{"compound": "orthorhombic Ir₂Te₃", "space_group": "Pbcn, #60", "method": "r2SCAN", "volume [Å³/atom]": 22.5}